According to RPBE ΔSCF on r2SCAN+rVV10 geometries, a C atom (bonded to 3 H and Al) of intact adsorbed AlMe2Cl on bare Ir(111) (coverage 0.98 per nm²) (remark: its lab check passed, but had no case like this; partly dissociated, with a bond stretched by over 18%) has a C 1s binding energy (referenced to the Fermi level, calibrated to one measured line) of 282.98 eV.